DFT results

- Hf2Zr2Ni3As8 in P-4m2: r2SCAN a-axis length 3.803 Å, c-axis lattice parameter 17.50 Å
- CsMnInCl6 in P312, (11-20) surface, d_slab = 9.8 Å: r2SCAN electron affinity 3.74 eV
- AgNCO in P21/m: HSE06+D3 calculated band gap 4.48 eV
- SrRhCoO6 in P312, neutral oxygen self-interstitial, 27-atom simulation cell: HSE06 density of states within about 0.4 eV of the Fermi energy 0.016 states/eV per atom, total spin moment per cell 10 μ_B, largest local spin magnetic moment μ_spin 1.185 μ_B
- Mg2HfTi3O10 in Cm: PBEsol compression modulus 166 GPa
- Pd4Au4Bi in I4/mmm, (100) surface, d_slab = 8.7 Å: r2SCAN density of states within about 0.2 eV of the Fermi energy 0.467 states/eV per atom
- TaNb5W2 in I4/mmm, (100) surface, 4.6 Å film: HISS density of states within about 0.2 eV of the Fermi energy 1.112 states/eV per atom
- Sc4AsSb3 in Cmmm, Se substituting for Sb (site 2 of 2), 1 in 12: PBEsol substitutional energy -1.69 eV
- Si2CGe in Fmm2: r2SCAN+D3(BJ) density of states within about 0.2 eV of the Fermi energy 0.036 states/eV per atom
- Cu3V2O8 in P21/c: SOGGA11 (remark: not the ground state; doubtful: it includes the strain energy of another functional's geometry) heat of formation -1.14 eV per atom
- HfPtS4 in P-3m1, neutral vacant platinum site, 24-atom simulation cell: LDA calculated largest gap near E_F 0.217 eV, calculated occupied-unoccupied gap 0.217 eV
- TiNb3C2As2 in P3m1, Ag substituting for Ti, 1 in 4: r2SCAN a-axis length 3.310 Å, c-axis lattice parameter 12.03 Å, ⟨d⟩ from the doped site to its 3 NNs 2.366 Å, relative change in volume per atom 1.405 %